Simulation summary

[r2SCAN] monoclinic AgSe in C2/m, no. 12: volume = 22.0 Å³/atom
[PBEsol] tetragonal ordered Ba0.5Ca2.5GaO in I4/mmm, no. 139: volume = 22.6 Å³/atom
[PBEsol] monoclinic PbSn4GeSi2 in Cm, no. 8, (001) in-plane biaxial strain of +3%: volume = 30.5 Å³/atom
[SevenNet-0 (machine-learned potential)] Sn2ClF5 in I4mm: volume = 23.0 Å³/atom